First-principles data

| crystal | system | functional | remark | isotropic hyperfine constant a(²⁹Si) [MHz] | anisotropic ²⁹Si hyperfine constant b (A∥ = a + 2b) [MHz] |
|---|---|---|---|---|---|
| 4H-silicon carbide | Be-S pair ($\mathrm{Be_{Si}}$–$\mathrm{S_{C}}$), 4H polytype, charge +1, spin 1/2, on the hexagonal site of Si and the quasi-cubic site of C, about C1 symmetry, nucleus: Si with 4 C at 1.87 to 1.89 Å, 1.87 Å from the atom with the most spin, the lower in isotropic coupling's size of 2 such | HSE06 | the isotropic part lacks core polarization | 24.2 | 0.57 |
| silicon (Si) | substitutional Au adjacent to interstitial vanadium, charge -1, spin 3/2, about C3v symmetry, nucleus: Si with 4 Si at 2.32 to 2.36 Å, 4.81 Å from the atom with the most spin, mean of 3 alike | HSE06 | sensitive to the k-mesh; the isotropic part lacks core polarization | -14.4 | -0.57 |